First-principles data

## zinc-blende-type ZnO alloyed with Li and Al at cation fractions of 8.33% and 8.33%, respectively, stress-free, one quasi-random Zn40Li4Al4O48 cell
r2SCAN+rVV10 results
effective CN of O: 3.8
average bond length l<sub>av</sub> of O: 1.937 Å

## hydroxylated MgO(111) whose bridging OH density is 13.1 nm⁻², reaction O-H* + TiCl4 → O-TiCl3* + HCl (first ligand exchange), 0.91 nm² cell
HSE06-D3(BJ)//r2SCAN+rVV10 results
remark: r2SCAN+rVV10 missed its lab check on barriers; a lower path may exist; the path was followed in a higher electronic state; the saddle may be that of another motion
E<sub>a</sub> from an intermediate: 0.25 eV
ΔE<sub>TS</sub> with reactants at infinite separation as reference: -0.58 eV
E<sub>b</sub>,rev referenced to the adsorbed products: 1.97 eV
effective energy barrier including the desorption step (largest climb from any state to any later state): 0.50 eV